Simulation summary

crystal	space group	system	theory	remark	magnetic moment [Bohr magnetons per atom]
Rh6NiPt	Cmmm	-	DFT-LDA	doubtful	0.00
GdPt2In	-	(10-10) film, about 8 Å thick	GGA-PBEsol	-	1.77
tetragonal VGeSb(100) slab	P4/nmm	5.4 Å thick film	HSEsol	-	0.47
thortveitite-type Co<sub>2</sub>As<sub>2</sub>O<sub>7</sub>	-	-	HISS	-	0.55